amorphous Si60Na33B7 oxide; r2SCAN+rVV10 (remark: a learned potential made the glass); longitudinal sound velocity: 4.99 km s⁻¹; transverse elastic wave velocity: 2.92 km s⁻¹
(Al2O3)0.585(B2O3)0.302(MgO)0.113 glass; r2SCAN+rVV10 (remark: a learned potential made the glass); longitudinal sound velocity: 7.19 km s⁻¹; transverse elastic wave velocity: 3.98 km s⁻¹
51B2O3·40BaO·9Al2O3 glass; r2SCAN+rVV10 (remark: a learned potential made the glass); longitudinal sound velocity: 4.20 km s⁻¹; transverse elastic wave velocity: 2.19 km s⁻¹
47.7Li2O·52.3B2O3 glass; r2SCAN+rVV10 (remark: a learned potential made the glass); longitudinal sound velocity: 5.96 km s⁻¹; transverse elastic wave velocity: 3.39 km s⁻¹